Simulation summary

1. ruthenium monoboride [Immm], ruthenium-site iron, x_Fe = 12.5%: PBEsol density of states within about 0.4 eV of the Fermi energy 0.359 states/eV per atom
2. ordered Hf<sub>0.5</sub>Ti<sub>0.5</sub>NbO<sub>4</sub> [Pm], neutral vacancy on the niobium sublattice (site 2 of 2), 24-atom supercell: SOGGA density of states within about 0.4 eV of the Fermi energy 0.630 states/eV per atom
3. Mn<sub>2</sub>PdNi<sub>9</sub> [P4/mmm], manganese-site iron, x_Fe = 25%: PBEsol density of states within about 0.4 eV of the Fermi energy 1.259 states/eV per atom, near-E<sub>F</sub> spin polarization -18.89 %, total spin magnetic moment of the cell 22.73 μB, maximum atom-resolved spin moment 3.104 μB
4. Co<sub>5</sub>Ga<sub>3</sub> [Cmmm], neutral vacancy on the gallium sublattice (14-fold site), 32-atom supercell: PBEsol density of states within about 0.4 eV of the Fermi energy 1.053 states/eV per atom, near-E<sub>F</sub> spin polarization -45.00 %, total spin magnetic moment of the cell 16.28 μB, maximum atom-resolved spin moment 1.790 μB
5. CaLa<sub>6</sub>Te<sub>8</sub> [I4/mmm], neutral interstitial calcium, 30-atom supercell: HSE06 density of states within about 0.4 eV of the Fermi energy 0.418 states/eV per atom
6. Ti<sub>5</sub>Ge<sub>3</sub> [P6<sub>3</sub>/mcm], titanium-site copper (15-fold site), substitution level 1/20: r2SCAN+D3(BJ) density of states within about 0.4 eV of the Fermi energy 0.636 states/eV per atom
7. Y2Rh3Si [R-3m], neutral Y-on-Rh antisite, 24-atom cell: HSE06 density of states within about 0.4 eV of the Fermi energy 0.416 states/eV per atom
8. ordered V<sub>3</sub>Sn<sub>0.5</sub>Ge<sub>0.5</sub> [Pm-3], tin-site antimony, substitution level 1/4: LDA density of states within about 0.4 eV of the Fermi energy 1.315 states/eV per atom
9. ordered Hf<sub>0.5</sub>Ti<sub>2.5</sub>NbN<sub>4</sub> [I4/mmm], titanium-site iron (site 1 of 2), x_Fe = 20%: HSE12s (remark: doubtful: this method may have relaxed the cell to another structure than the given one) density of states within about 0.4 eV of the Fermi energy 0.203 states/eV per atom, near-E<sub>F</sub> spin polarization -20.05 %, total spin magnetic moment of the cell 3.859 μB, maximum atom-resolved spin moment 3.550 μB
10. beta-niobium subcarbide, niobium-site lanthanum, x_La = 16.7%: MS0 density of states within about 0.4 eV of the Fermi energy 0.601 states/eV per atom
11. NiAs-type AlAs [P63/mmc], Li substituting for Al, 1 in 18: HSE06 (remark: doubtful) density of states within about 0.4 eV of the Fermi energy 0.261 states/eV per atom
12. Ti<sub>8</sub>Ru<sub>3</sub>Pd [P4/mmm], neutral vacancy on the ruthenium sublattice (site 2 of 2), 48-atom supercell: rVV10 density of states within about 0.4 eV of the Fermi energy 0.941 states/eV per atom